- 2H-MoS2 (P63/mmc), P on S's site next to a vacancy of Mo, 2H polytype, at the measured lattice, charge -3, atom: P with 3 S at 2.08 to 2.60 Å and 2 Mo at 2.47 Å, part of the defect: PBEsol ΔSCF on r2SCAN geometries (remark: such values missed their lab check, which had only other elements; an unsure alignment) P 2p binding energy minus that of phosphorus substituting for sulfur in charge state -1 0.56 eV
- quartz-type germania, P(Ge)–Vac(Ge), charge -3, atom: P with 4 O at 1.47 to 1.60 Å, part of the defect: HSE06 ΔSCF on r2SCAN geometries (remark: such values missed their lab check, which had only other elements) P 2p binding energy minus that of phosphorus substituting for germanium in charge state +1 -3.65 eV
- GaP (gallium phosphide), Ag(Ga), charge -2, atom: P with 3 Ga at 2.30 to 2.31 Å and 1 Ag at 2.43 Å, 2.4 Å from the defect: HSE06 ΔSCF on r2SCAN geometries (remark: such values missed their lab check, which had only other elements; one k-point can split like atoms by about 0.3 eV) P 2p XPS chemical shift relative to the defect-free host -1.17 eV
- InP (indium phosphide), Ta(In), charge +2, atom: P with 1 Ta at 2.40 Å and 3 In at 2.65 Å, 2.4 Å from the defect: HSE06 ΔSCF on r2SCAN geometries (remark: such values missed their lab check, which had only other elements; one k-point can split like atoms by about 0.3 eV) P 2p XPS chemical shift relative to the defect-free host 0.70 eV